Simulation summary

Formula & Space group & Theory & Enthalpy of formation [eV per atom] \\
\hline
Sc$_3$SnO & #127 & DFT (r2SCAN) & -1.63 \\
MgGaF$_5$ & #20 & r2SCAN0 & -3.39 \\
Mg$_3$MnRh$_4$ & #229 & DFT (r2SCAN) & -0.48 \\
Nd$_2$Rh$_2$Pd$_4$B & #123 & DFT (r2SCAN) & -0.82 \\
Ti$_2$MoGe$_2$ & #127 & DFT (r2SCAN) & -0.59 \\
LiPtGe & P63/mmc & r2SCAN+rVV10 & -0.62 \\
potassium silanide & #62 & HSE06+D3 & -0.18 \\
Cu$_3$VO$_6$ & #36 & r2SCAN+U & -1.23 \\
SrGa$_4$Se$_7$ & #31 & r2SCAN+rVV10 & -0.96 \\
PbGe3 & P-4m2 & r2SCAN+rVV10 & 0.19 \\
Lu$_2$UO$_6$ & #71 & DFT (r2SCAN) & -3.69 \\
Bi$_2$MgTe$_4$ & #166 & vdW-DF3-opt2 & -0.40 \\